DFT results

According to DFT (r2SCAN), Ca3AuSi3 (space group C2/m, monoclinic) has a real part of the dielectric function at 633 nm of 9.8 and an imaginary part of the dielectric constant at a wavelength of 633 nm of 14.
According to DFT (r2SCAN), Y4SnCBi (space group Cmcm, orthorhombic) has a real part of the dielectric function at 633 nm of 8.9 and an imaginary part of the dielectric constant at a wavelength of 633 nm of 12.